Q: What does DFT-HSE06 give for O4 Te3 U4 in I4/mmm (ε_[001] = +4.5%, uniaxial) (remark: doubtful)?
A: The computed band gap is 0.00 eV.

Task: estimate the HSE12s result for C1 Hf2 Tl1 in P63/mmc (ε_[0001] = +3%, uniaxial).
Answer: computed band gap 0.00 eV